First-principles data

PBEsol run on CsBiS2 (space group R3m) finished: bulk modulus B = 40 GPa
rev-vdW-DF2 run on Sc2GeAt2 (space group R-3m) finished: ΔH_f = -1.10 eV per atom
OFR2 run on EuSe2 (europium diselenide) (space group Immm) (remark: doubtful: it includes the strain energy of another functional's geometry) finished: relative energy vs. the P4/nmm polymorph = 103.5 meV/atom
LDA run on CaCoSb2 (space group P4/nmm), at p = 2 GPa finished: DOS within ~0.2 eV of E_F = 0.583 states/eV per atom, spin polarization near the Fermi level = 7.05 %, highest spin magnetic moment among all atomic sites = 0.510 μ_B, orbital contribution to the magnetic moment of the most magnetic element = 0.037 μ_B